* AlI2* + CuCl* → AlClI2* + Cu* reaction on the θ phase of CuAl2, (101) surface, Al/Cu-terminated: harmonic transition-state theory on optB88-vdW//rev-vdW-DF2 (remark: the same calculation in rev-vdW-DF2 missed its lab check on barriers; the saddle is only one stage's, and another may be higher; DFT didn't follow the whole path) log10 of the forward rate constant in s⁻¹ at 200 °C, per site at unit coverages 12.3, log10 of the forward rate constant in s⁻¹ at 300 °C, per site at unit coverages 12.3, log10 of the forward rate constant in s⁻¹ at 400 °C, per site at unit coverages 12.3, log10 of the reverse reaction rate per site in s⁻¹ at unit coverages and 300 °C 9.8
* clean (111) facet of bixbyite-structured Y2O3, C atom (in C5H7O2; bonded to 3 H and C; one of 2 alike) of reacted acetylacetone (enol) (split into C5H7O2 (on Y) and H (on O)), coverage = 0.52/nm2: r2SCAN+rVV10 (remark: other products may be lower) d_min(C–H) 1.09 Å, distance from C to its farthest bonded H neighbor 1.10 Å, d(C–C) 1.51 Å, height above the topmost non-hydrogen atom of the adsorbate-free surface 2.2 Å
* amorphous In-Ga-Zn oxide (In:Ga:Zn = 10:1:1), O atom (bonded to 4 In; 3.54 Å from the defect) at interstitial H (charge +1; as a hydroxyl; nearest metals Zn at 2.5 Å, In at 2.8 Å, In at 2.9 Å, In at 3.0 Å and In at 3.0 Å): LAK on r2SCAN geometries (remark: such values missed their lab check; a learned potential made the glass; the structure isn't a minimum in HSE06; includes a lasting rearrangement of the glass) NQCC C_Q for ¹⁷O 0.52 MHz
* a single Mn adatom on bare TiC(100): transition-state theory on r2SCAN+rVV10 (remark: this method missed its lab check on barriers; functionals disagree on its spin) hopping rate per path in the easiest direction at 25 °C 2.9e+07 s⁻¹, hopping rate per path in the easiest direction at 100 °C 2.4e+08 s⁻¹, hopping rate per path in the easiest direction at 250 °C 2.7e+09 s⁻¹, hopping rate per path in the easiest direction at 400 °C 1e+10 s⁻¹
* ZrHfO4 in Pc, no. 7, native oxygen interstitial, N↑ − N↓ equivalent to 0 μB at q = +2 and 1 μB at q = +1, higher-lying local minimum at q = +1: r²SCAN (remark: one charge is never the lowest (negative U); the carrier changes its orbital on the way; from an extrapolated curve; such barriers missed their lab check, and real ones can be far lower) classical electron trapping barrier from configuration-coordinate potential energy curves, defect charge +2 before capture 0.06 eV, Marcus barrier for electron capture in charge state +2 0.00 eV
* monoclinic HfO2, complex of substitutional silicon on the hafnium site and substitutional zirconium on the hafnium site, charge -1, spin 1/2, about C1 symmetry, nucleus: O with 3 Hf at 2.07 to 2.13 Å, 2.75 Å from the atom with the most spin: DD-PBE0 on HSE06 geometries ¹⁷O hyperfine coupling (Axx + Ayy + Azz)/3 -46.3 MHz, anisotropic part b of the ¹⁷O hyperfine interaction (A∥ = a_iso + 2b) -4.87 MHz, ¹⁷O quadrupole coupling constant 0.88 MHz, spin density integrated over the atom's Voronoi cell 0.053 electrons
* loss of one Cl atom from adsorbed Al(CH3)ClF to the Al/Ru-terminated RuAl(110) surface, leaving Al(CH3)F* and Cl*: harmonic transition-state theory on rev-vdW-DF2 (remark: this method missed its lab check on barriers) base-10 logarithm of the forward reaction rate constant in s⁻¹ at 200 °C 11.6, base-10 logarithm of the forward reaction rate constant in s⁻¹ at 300 °C 11.8, base-10 logarithm of the forward reaction rate constant in s⁻¹ at 400 °C 11.9, log10 of the reverse reaction rate per site in s⁻¹ at unit coverages and 300 °C 11.8, log10 of the probability of reaction per surface impingement from the gas at 300 °C 0.0
* orthorhombic Sb2Se3, substitutional bismuth on the antimony site, 4c Wyckoff site, 6 Se neighbors, mean distance 2.95 Å: DD-RSH-CAM (remark: a charge may not be stable; a further charge may be stable) maximum stable charge state, q_max 2 e, lowest stable charge state 0.00 e
* sphalerite (ZnS), sulfur-site vacancy, charge +2, atom: S with 4 Zn at 2.25 to 2.38 Å, 3.8 Å from the defect: PBEsol ΔSCF on r2SCAN geometries (remark: such values missed their lab check, which had only other elements) S 2p XPS chemical shift relative to the defect-free host 0.84 eV
* aqueous cleavage of the Ti-N bond of Ti(OOH)(OH)2-NHTi(OH)3 (a cluster model of titanium nitride in peroxide) by HCl, alternative to the lowest reaction path found, bond from metal to entering group formed first, 3 extra explicit waters, c(etchant) = 1 mol/L, etchant fragments already together: ωB97M-V/SMD//B3LYP-D4 (remark: this method missed its lab check; rough, as a constrained structure stands in for a saddle; the metal has fewer neighbors than in many solids, so may react far more easily than its film; the metal may hold too few waters; ωB97M-V's barriers on metals are below measured ones; forms with a further bridge, which can be much lower, were left out) ΔG‡(25 °C, largest rise from reactants or any earlier minimum) 71.2 kJ mol⁻¹
* In on Si's site with added H near the interface of pseudomorphic Si0.75Ge0.25 on Si(001), depth in Si = 3.4 Å, relative to interface 1: HSE06 (remark: one site in one model; not checked against measurements) binding energy (positive if bound) relative to interstitial H 6.8 Å into the Si (Fermi level at the VBM of Si0.75Ge0.25) 0.99 eV, binding energy (positive if bound) relative to interstitial H 6.8 Å into the Si (Fermi level at mid-gap of Si0.75Ge0.25) 0.99 eV, binding energy (positive if bound) relative to interstitial H 6.8 Å into the Si (Fermi level at the CBM of Si0.75Ge0.25) 0.20 eV
* adsorbate-free β-Ga2O3(010), surface O atom (bonded to H and 2 Ga; level with the adsorbate-free surface's top heavy atom) beside reacted HBr (split into Br (on Ga) and H (on O)), coverage = 0.73/nm2: PBEsol ΔSCF on r2SCAN+rVV10 geometries (remark: its lab check passed, but had no case like this; the surface is metastable, as it has a lower form; other products may be lower) O 1s BE (vs. E_vac of the adsorbate-free surface, one-point calibration to experiment) 538.56 eV, XPS chemical shift of O 1s from the substrate component 2.14 eV
* Co(0001) with no preadsorbed species, band of the skeletal bend at CH bonded to two C and Co (the higher in wavenumber of 2 such; 2 modes per cell) at the reacting site after the step aniline → NHPh* + H* (aniline dissociates at a bond to H), simulation cell of 0.8 nm²: PBEsol (remark: not checked against measurements; the product may have lower forms) integrated IR absorption intensity per cell, polarised along the surface normal 0.9 km/mol
* amorphous ternary oxide containing gallium and zinc in a mole ratio of 5 to 1, Ga atom (bonded to 5 O at 1.85 to 1.99 Å), defect-free quenched configuration #7: HSE06 on r2SCAN geometries (remark: such values missed their lab check; a learned potential made the glass) ⁷¹Ga quadrupole coupling constant (C_Q) 10.4 MHz
* wet chemical oxidation of the Si-Si bond of SiF3-SiH2OH (Si cluster model) with aqueous H2O2, explicit solvation by 3 extra waters, 1 molar etchant, oxidation in more than one elementary step: ωB97M-V/SMD//B3LYP-D4 (remark: this method missed its lab check) relative Gibbs energy of the pre-reactive complex (25 °C, separated reactants as zero) 19.8 kJ mol⁻¹, G(TS1) − G(separated reactants) for Si–O formation at 25 °C 30.6 kJ mol⁻¹, ΔG of the first intermediate (adduct) vs. separated reactants at 25 °C 28.5 kJ mol⁻¹, ΔG(IM2) relative to isolated reactants (adduct, T = 25 °C) 23.6 kJ mol⁻¹, Gibbs energy of the third transition state relative to the separated reactants (2 Si-O bonds form, Si-Si breaks, O-O breaks and H transfer, 25 °C) 50.9 kJ/mol, Gibbs free energy of the product complex relative to the separated reactants at 25 °C -563.6 kJ mol⁻¹
* 3C-SiC in F-43m, Ir on Si's site, net spin 0 μB at charge +1 and 1 μB at charge 0: r²SCAN ΔQ (+1/0) 0.64 amu^½ Å, ΔR_max between charge states +1 and 0 0.05 Å
* Si(100)-(2×1):H,OH (one of each per dimer, OH at the same end of every dimer in a row), band of the Mo-Cl stretch of Cl bonded to Mo (mixed with the skeletal bend at Mo bonded to Cl and three O; one mode per cell) at the reacting site before the step O-H* + O-MoO2Cl* → (O)2MoO2* + HCl (earlier: MoO2Cl2 binds at O-H and loses Cl as HCl), simulation cell of 1.2 nm²: PBEsol (remark: another conformer than in r2SCAN+rVV10) ⟨d⟩ of the stretching bonds 2.247 Å
* HfB2 in P6/mmm, no. 191, F bound to the B vacancy, 3 Hf and 4 B around F, counting B vacancy formation relative to pure B, F supplied by HF with loss of H2: r²SCAN (remark: not checked against measurements) solution energy without ZPE correction 5.55 eV, solution energy E_sol including zero-point energy 5.53 eV
* Gd-doped monoclinic Hf0.25Zr0.75O2 (P21/c) with Gd on 6.25% of cation sites and charge-compensating vacancies on 1.56% of O sites, stress-free, Zr23Hf7Gd2O63 SQS supercell, one configuration: HSE06 (remark: not checked against measurements; 4f levels left out) calculated bandgap (counting any defect levels) 5.33 eV
* SnF4(001), reaction SnI4* → Sn vacancy + SnI4(g) at a top Sn atom (originally bonded to 6 F), 1.65 nm² cell: rev-vdW-DF2//r2SCAN+rVV10 (remark: not checked against measurements; a state may be metastable) energy cost of releasing the etch product from the surface into the gas phase 1.46 eV
* vitreous Nb2O5, reaction Nb-O + HBr → Nb-Br + H-O of one molecule with one Nb-O bond, pre-reaction complex at a representative 1.94 Å Nb–O bond, attacked Nb coordinated by 7 O, leaving O by 2 Nb at 166° to that bond: r2SCAN+rVV10 (remark: a learned potential made the glass) attacked-Nb Bader charge 2.80 e, Bader charge on the leaving O atom -1.09 e, q_Bader(Br of the molecule) -0.11 e, Bader charge of the transferred hydrogen 0.23 e
* amorphous ternary oxide containing indium and gallium in a mole ratio of 1 to 5, O atom (neighbours Ga at 1.78 Å (which has 4 O), Ga at 1.98 Å (5 O), In at 2.11 Å (6 O)), quenched, defect-free, sample ID 3, 1 eV broadening applied, energy calibrant: measured ZnO peak: LAK with a full core hole on r2SCAN geometries (remark: not checked against measurements; a learned potential made the glass) absolute height of the 1st of 4 peaks in the oxygen K-edge absorption spectrum 1.14 Mb, O K-edge XAS peak cross-section (peak 2 of 4) 0.78 Mb, O K-edge absorption cross section at the 3rd of 4 peaks 0.59 Mb, maximum cross-section of the 4th of 4 peaks in the O K-edge absorption spectrum 0.40 Mb
* γ-InSe in space group R3m with Si on 6.25% of its In sites, N(Si) = 1.1×10²¹ cm⁻³, bulk van der Waals crystal, ordered neutral dopants on the site next to 3 Se and 1 In in the layer's upper half along z, lattice fixed at undoped-host r2SCAN+rVV10 values, 3m site, without spin-orbit coupling: HSE06 on r2SCAN+rVV10 geometries (remark: this method missed its lab check; another form is close in energy, and other methods may prefer it) BM shift (undoped host, RBA, same electron density n) 1.026 eV, optical mass m_opt of the unperturbed host bands filled to the same electron concentration 0.389 m₀, unscreened plasma energy of the undoped host in the rigid-band approximation at the same electron concentration 1.94 eV
* rhombohedral Sb2Te3 in R-3m, no. 166, silver in an interstitial position, using elemental reference phases for the atomic chemical potentials: r2SCAN+rVV10 with HSE06 band edges (remark: an unsure finite-size correction; a lower state may be missing; not checked against measurements) defect formation enthalpy with the Fermi energy at midgap 0.59 eV, most stable charge state with the Fermi level at midgap 1 e
* V_O near the a-La2O3/a-HfO2 interface, distance to interface 1 = 5.4 Å, in a-HfO2, Hf coordination number 3: HSE06 (remark: one site in one model; a metastable level; the carrier is trapped on other atoms nearby; this method missed its lab check) Et − Ev (-1/-2), a-La2O3 3.69 eV, conduction band minimum of amorphous La2O3 minus the (-1/-2) charge transition level 1.04 eV, Et − Ev (-1/-2), a-HfO2 4.36 eV, conduction band minimum of amorphous HfO2 minus the (-1/-2) charge transition level 1.19 eV
* alpha-cristobalite SiO2 (101) surface, single silanol coverage 4.9 /nm², reaction O-Ni(acac)* + N2H4 → O-Ni(NHNH2)* + Hacac (co-reactant's ligand exchange; following O-H* + Ni(acac)2 → O-Ni(acac)* + Hacac; the grafted Ni is bonded to one O and one OH of the surface), surface supercell of 1.63 nm²: transition-state theory on r2SCAN+rVV10 (remark: this method missed its lab check on barriers; a spin crossing wasn't calculated; the products lie above the transition state) decadic logarithm of the rate per available site in 1/s, from the gas phase over the barrier, at 1 Torr and 300 °C 1.5, decadic logarithm of the rate per available site in 1/s, from the gas phase over the barrier, at 1 Torr and 400 °C 1.4, log10 k (s⁻¹) for barrier crossing from the adsorbed state, 100 °C -1.6, log10 k (s⁻¹) for barrier crossing from the adsorbed state, 200 °C 1.5, log10 k (s⁻¹) for barrier crossing from the adsorbed state, 300 °C 3.6, log10 k (s⁻¹) for barrier crossing from the adsorbed state, 400 °C 5.1
* wurtzite ZnO(0001) slab between two RuAl(110) contacts held at equal potential, idealized single-domain stack with sharp interfaces, film of 8 cation planes, its in-plane lattice imposed on RuAl (CsCl prototype): PBEsol with a finer k-mesh on r2SCAN+rVV10 geometries (remark: the same calculation in r2SCAN+rVV10 missed its lab check; the electrode is strained by up to 6.2%; an electrode reconstructed; carriers spilled into the film in r2SCAN+rVV10, so barriers and fields reflect a pinned band edge, not the interface; includes any change in the interface's bonding) Φn(P away from electrode) − Φn(P toward electrode) -1.00 eV
* vacant Al site near the interface of Si3N4 on both polar faces of Al0.25Ga0.75N, 1.4 Å inside Al0.25Ga0.75N from its N-polar (000-1) interface with Si3N4 (interface 2), bonded to 4 N: HSE06 (remark: one site in one model; a metastable level; includes a wider rearrangement of the stack; this method missed its lab check) Et − Ev (+2/+1), a-Si3N4 0.75 eV, conduction band minimum of amorphous Si3N4 minus the (+2/+1) charge transition level 3.69 eV
* gaseous Hf2(C8H14NO2)2(OiPr)6 in the saturated vapor over solid Hf2(C8H14NO2)2(OiPr)6 (C8H14NO2 has SMILES COCCN=C(C)C=C(C)[O-]), molecular solid, space group P-1, 1 formula unit in the primitive cell, assumed isostructural with the zirconium analog: r2SCAN-D4//rev-vdW-DF2 (remark: the same calculation in rev-vdW-DF2 missed its lab check on differences between like compounds; melting and decomposition are ignored; this method overstates metal-organics' vapor pressures, on average over tenfold) vapor mole fraction yi at P_sat = 1 Torr 0.14
* lone Al adatom on 3% biaxially compressed Cu(110): transition-state theory on PBEsol with r2SCAN+rVV10's prefactor (remark: not checked against measurements; the adatom is metastable, as it's lower once it enters or rearranges the surface; the prefactor is assumed, and may be tenfold off) hopping rate per path in the easiest direction at 25 °C 2.3e+10 s⁻¹, hopping rate per path in the easiest direction at 100 °C 7.3e+10 s⁻¹, hopping rate per path in the easiest direction at 250 °C 2.7e+11 s⁻¹
* amorphous ternary oxide containing gallium and zinc in a mole ratio of 1 to 2, O atom (bonded to 2 Ga and 1 Zn; 2.52 Å from the defect) at an O vacancy holding two H (charge +2; as one H on metal and a hydroxyl; the missing O was bonded to 2 Ga and 1 Zn; nearest metals Ga at 1.9 Å, Ga at 1.9 Å, Ga at 2.9 Å, Zn at 3.0 Å and Zn at 3.3 Å): LAK on r2SCAN geometries (remark: such values missed their lab check; a learned potential made the glass; the sign means little, as η is near 1) NQCC C_Q for ¹⁷O 5.03 MHz
* bilayer of GaSe-type In2SSe (S-In-In-Se from the bottom) sliding from AbbA BaaB to AbbA CbbC stacking, stacking sequence read from the bottom up, capital letters denote anions: rev-vdW-DF2 (remark: not checked against measurements) lattice constant (fixed at the monolayer value) 3.957 Å, change in the electrostatic potential discontinuity, top-side minus bottom-side vacuum 12.9 mV, switchable 2D polarisation (half the magnitude of the change in vertical dipole per unit area) 0.057 pC/m